DFT results

rev-vdW-DF2 run on CH2C(NH)NH2* → CH2C(N)NH2* + H* on Ni/Si-terminated NiSi(111) (remark: this method missed its lab check) finished: activation barrier from the adsorbed reactant = 1.12 eV
rev-vdW-DF2 run on dissociation step *CHCHCHCHC → *CHCHCHC + *CH on the (0001) facet of Ru (remark: this method missed its lab check) finished: activation barrier from the adsorbed reactant = 1.15 eV
RPBE//rev-vdW-DF2 run on CH3NH2_ads → CH3NH_ads + H_ads on silicon-terminated TaSi2(10-12) finished: activation barrier from the adsorbed reactant = 1.04 eV, energy of the transition state relative to the gas-phase reactant = 0.62 eV
optB88-vdW//rev-vdW-DF2 run on BH2OC(CF3)(CHC(CF3)(O))* → hfac* + BH2* on Ir(211), hfac: hexafluoroacetylacetonate (remark: the same calculation in rev-vdW-DF2 missed its lab check; a bond is so stretched that an adsorbate may be little more than its pieces; a lower path, on which other bonds change too, may exist; the barrier may be far too high, as the path may not begin at the reactant's lowest pose; further bonds break past the saddle) finished: activation barrier from the adsorbed reactant = 0.89 eV
optB88-vdW//rev-vdW-DF2 run on NH2NH* → NH2N* + H* on Mo(321) (remark: the same calculation in rev-vdW-DF2 missed its lab check) finished: activation barrier from the adsorbed reactant = 0.95 eV
RPBE//rev-vdW-DF2 run on CH2CH2OH* → CH2CHOH* + H* on W(110) finished: activation barrier from the adsorbed reactant = 0.49 eV
r2SCAN+rVV10//rev-vdW-DF2 run on CH3CH2CH2C* → CH3CH2CHC* + H* on Co/Si-terminated CoSi(100) (remark: the same calculation in rev-vdW-DF2 missed its lab check; the slab's lower magnetic state isn't used) finished: activation barrier from the adsorbed reactant = 0.75 eV
r2SCAN+rVV10//rev-vdW-DF2 run on splitting of adsorbed SiCl3CH3 into adsorbed SiCl2CH3 and one chlorine adatom on the silicon-terminated (10-11) plane of hexagonal MoSi2 (remark: the same calculation in rev-vdW-DF2 missed its lab check) finished: activation barrier from the adsorbed reactant = 0.99 eV, energy of the transition state relative to the gas-phase reactant = 0.51 eV
rev-vdW-DF2 run on the reaction cyclo[CCHCHCHCH]* → cyclo[CCCHCHCH]* + H* on Al-terminated Al3Ti(110) (remark: this method missed its lab check) finished: activation barrier from the adsorbed reactant = 0.92 eV
optB88-vdW//rev-vdW-DF2 run on Ta(NH2)F2* → Ta(NH2)F* + F* on the N-terminated ε-TaN(10-11) surface (remark: the same calculation in rev-vdW-DF2 missed its lab check) finished: activation barrier from the adsorbed reactant = 0.46 eV
RPBE//rev-vdW-DF2 run on the reaction Al(C2H5)3* → Al(C2H5)2* + C2H5* on Al/Ni-terminated NiAl(110) precovered with 2.1 CH2CHCH2 per nm², 0.94 nm² cell (remark: only an estimate, as no saddle converged; the reactant is unbound in this method, so this means little) finished: activation barrier from the adsorbed reactant = 0.37 eV
rev-vdW-DF2 run on SiH2CH3(a) → CH3(a) + SiH2(a) on the Si-terminated (111) surface of TiSi2 with the C54 structure (remark: this method missed its lab check) finished: activation barrier from the adsorbed reactant = 0.85 eV
r2SCAN+rVV10//rev-vdW-DF2 run on the reaction Al(N(CH3)2)(Me-amd)* → Al(N(CH3)2)* + Me-amd* on Al/Co-terminated CoAl(110), Me-amd: N,N'-dimethylacetamidinate (remark: the same calculation in rev-vdW-DF2 missed its lab check; the slab's lower magnetic state isn't used) finished: activation barrier from the adsorbed reactant = 0.50 eV
RPBE//rev-vdW-DF2 run on SiCl2N(CH3)2* dissociation into N(CH3)2* + SiCl2* on the silicon-terminated (210) surface of TiSi (b < c < a setting) finished: activation barrier from the adsorbed reactant = 0.60 eV
r2SCAN+rVV10//rev-vdW-DF2 run on reaction Al(N(CH3)2)(Cp)* → Al(Cp)* + N(CH3)2* on Al-terminated θ-CuAl2(001) (remark: the same calculation in rev-vdW-DF2 missed its lab check) finished: activation barrier from the adsorbed reactant = 0.98 eV
RPBE//rev-vdW-DF2 run on the reaction SiClI2* → SiClI* + I* on Si-terminated PtSi(011) (axes b < a < c) (remark: a bond is so stretched that an adsorbate may be little more than its pieces; further bonds break past the saddle) finished: activation barrier from the adsorbed reactant = 0.09 eV
RPBE//rev-vdW-DF2 run on CH2CHC* → CHCHC* + H* on the Mo/N-terminated β-Mo2N(001) surface (remark: the program warned about an electronic state) finished: activation barrier from the adsorbed reactant = 1.53 eV
RPBE//rev-vdW-DF2 run on Al(C2H5)3Br* → Al(C2H5)2Br* + C2H5* on Al-terminated γ-TiAl(110) (remark: only an estimate, as no saddle converged; further bonds break past the saddle) finished: activation barrier from the adsorbed reactant = 0.41 eV
rev-vdW-DF2 run on reaction Al(N(CH3)2)(Cp)* → Al(N(CH3)2)* + (Cp)* on Al-terminated Al3Ta(110) (remark: this method missed its lab check) finished: activation barrier from the adsorbed reactant = 1.28 eV
RPBE//rev-vdW-DF2 run on cleavage of chlorine from surface-bound SiBr3Cl, with SiBr3 and Cl both staying adsorbed, on tetragonal WSi2(112) terminated by silicon (remark: the reactant is unbound in this method, so this means little) finished: activation barrier from the adsorbed reactant = 0.72 eV
optB88-vdW//rev-vdW-DF2 run on formation of 2 CH3* from C2H6* on the Ru/Si termination of CsCl-type RuSi(110) (remark: the same calculation in rev-vdW-DF2 missed its lab check) finished: activation barrier from the adsorbed reactant = 2.65 eV, energy of the transition state relative to the gas-phase reactant = 2.36 eV
rev-vdW-DF2 run on the reaction CH3N(CH3)CH2CN(CH3)CH3* → CH3N(CH2)CH2CN(CH3)CH3* + H* on Co(0001) (remark: this method missed its lab check) finished: activation barrier from the adsorbed reactant = 0.73 eV
RPBE//rev-vdW-DF2 run on formation of adsorbed carbon and boron atoms from adsorbed BC on silicon-terminated NiSi2(111) finished: activation barrier from the adsorbed reactant = 2.05 eV
RPBE//rev-vdW-DF2 run on CHCHC* → CHC* + CH* on Al-terminated RuAl(100) finished: activation barrier from the adsorbed reactant = 1.83 eV
optB88-vdW//rev-vdW-DF2 run on dissociation of adsorbed CHNH2 into adsorbed CNH2 and an adsorbed H atom on Ni-terminated δ-Ni2Si(100) (axes b < a < c) (remark: the same calculation in rev-vdW-DF2 missed its lab check) finished: activation barrier from the adsorbed reactant = 0.83 eV
r2SCAN+rVV10//rev-vdW-DF2 run on the reaction cyclo[CCCH2CHCHCHCHCH]* → CH2CHCHCHCHCHCC* on Cu(111) (remark: the same calculation in rev-vdW-DF2 missed its lab check) finished: activation barrier from the adsorbed reactant = 0.97 eV
rev-vdW-DF2 run on elementary step *Al(CH3CH(CH2)CH3)2I → *Al(CH3CH(CH2)CH3)I + *CH3CH(CH2)CH3 over the Al–Sc-terminated Al3Sc (111) facet (remark: this method missed its lab check; an adsorbate has partly split) finished: activation barrier from the adsorbed reactant = 0.71 eV
rev-vdW-DF2 run on reaction chain-C6* → CCCCC* + C* on Si-terminated MnP-type RhSi(011) (axes b < a < c), chain-C6: a chain of bare carbon atoms (remark: this method missed its lab check) finished: activation barrier from the adsorbed reactant = 2.15 eV
r2SCAN+rVV10//rev-vdW-DF2 run on the reaction CCCCC* → CCCC* + C* on Si-terminated IrSi(011) (axes b < a < c) (remark: the same calculation in rev-vdW-DF2 missed its lab check) finished: activation barrier from the adsorbed reactant = 1.80 eV
optB88-vdW//rev-vdW-DF2 run on the reaction CH3NH2* → CH3* + NH2* on Si-terminated HfSi(210) (axes b < c < a) (remark: the same calculation in rev-vdW-DF2 missed its lab check) finished: activation barrier from the adsorbed reactant = 2.13 eV, energy of the transition state relative to the gas-phase reactant = 0.60 eV
optB88-vdW//rev-vdW-DF2 run on the reaction chain-C6* → CCCCC* + C* on Si-terminated Mo3Si(110), chain-C6: a chain of bare carbon atoms (remark: the same calculation in rev-vdW-DF2 missed its lab check) finished: activation barrier from the adsorbed reactant = 1.06 eV
RPBE//rev-vdW-DF2 run on the reaction CHCHCO* → C2H2* + CO* on Rh(211) finished: activation barrier from the adsorbed reactant = 0.49 eV